L12 ScAl3 (space group Pm-3m), +1.5% biaxial strain in the (001) plane, other dimensions held by PBE (remark: without LO-TO splitting) → highest-frequency Γ mode without LO–TO splitting 317 cm^-1
Ag₂In (space group #194) by PBEsol → density of electronic states g(E) within roughly 0.2 eV on either side of the Fermi level 0.222 states/eV per atom